Simulation summary

DFT (r2SCAN) gives Ti2Ga3Al4 (C2/m) an interband part of Im ε(ω) at a photon energy of 0.5 eV of 49, an interband part of Im ε(ω) at a photon energy of 0.75 eV of 36, an interband part of Im ε(ω) at a photon energy of 1 eV of 33, an interband part of Im ε(ω) at a photon energy of 1.25 eV of 27, an interband part of Im ε(ω) at a photon energy of 1.5 eV of 30 and an interband part of Im ε(ω) at a photon energy of 2 eV of 37.

DFT (r2SCAN) gives Er10Ru10C19 (Cm) an interband part of Im ε(ω) at a photon energy of 0.5 eV of 23, an interband part of Im ε(ω) at a photon energy of 0.75 eV of 16, an interband part of Im ε(ω) at a photon energy of 1 eV of 15, an interband part of Im ε(ω) at a photon energy of 1.25 eV of 12, an interband part of Im ε(ω) at a photon energy of 1.5 eV of 13 and an interband part of Im ε(ω) at a photon energy of 2 eV of 13.

r2SCAN+rVV10 gives trigonal In$_2$Sn$_2$Bi (P-3m1) an interband part of Im ε(ω) at a photon energy of 0.5 eV of 209, an interband part of Im ε(ω) at a photon energy of 0.75 eV of 116, an interband part of Im ε(ω) at a photon energy of 1 eV of 80, an interband part of Im ε(ω) at a photon energy of 1.25 eV of 63, an interband part of Im ε(ω) at a photon energy of 1.5 eV of 44 and an interband part of Im ε(ω) at a photon energy of 2 eV of 26.

DFT (r2SCAN) gives orthorhombic V$_4$Mn$_3$Ir (Pmmm) an interband part of Im ε(ω) at a photon energy of 3 eV of 19 and an interband part of Im ε(ω) at a photon energy of 5 eV of 11.

r2SCAN+U gives Sr2FeZrO6 (P4/mmm) an interband part of Im ε(ω) at a photon energy of 0.5 eV of 2.1, an interband part of Im ε(ω) at a photon energy of 0.75 eV of 2.6, an interband part of Im ε(ω) at a photon energy of 1 eV of 2.1, an interband part of Im ε(ω) at a photon energy of 1.25 eV of 0.84, an interband part of Im ε(ω) at a photon energy of 1.5 eV of 1.0 and an interband part of Im ε(ω) at a photon energy of 2 eV of 1.6.

DFT (r2SCAN) gives monoclinic Y$_4$Mg$_3$Rh$_2$ (P2/m) an interband part of Im ε(ω) at a photon energy of 3 eV of 8.6 and an interband part of Im ε(ω) at a photon energy of 5 eV of 5.2.

DFT (r2SCAN) predicts that hexagonal Hf$_3$Cu$_2$In$_3$ (P-62m) has an interband part of Im ε(ω) at a photon energy of 0.5 eV of 59, an interband part of Im ε(ω) at a photon energy of 0.75 eV of 24, an interband part of Im ε(ω) at a photon energy of 1 eV of 25, an interband part of Im ε(ω) at a photon energy of 1.25 eV of 34, an interband part of Im ε(ω) at a photon energy of 1.5 eV of 38 and an interband part of Im ε(ω) at a photon energy of 2 eV of 22.

DFT (r2SCAN) gives tetragonal Ni$_4$IrPd (P4/mmm) an interband part of Im ε(ω) at a photon energy of 0.5 eV of 125, an interband part of Im ε(ω) at a photon energy of 0.75 eV of 69, an interband part of Im ε(ω) at a photon energy of 1 eV of 52, an interband part of Im ε(ω) at a photon energy of 1.25 eV of 43, an interband part of Im ε(ω) at a photon energy of 1.5 eV of 35 and an interband part of Im ε(ω) at a photon energy of 2 eV of 20.